SevenNet-0 (machine-learned potential) predicts that BaSrCoNiO5 in Pmmm (remark: doubtful: the cell and its end members may not have kept one structure) has an energy of mixing ΔE_mix (reference states: Sr2CoNiO5 and Ba2CoNiO5, both in space group P4/mmm) of 7.204 meV/atom.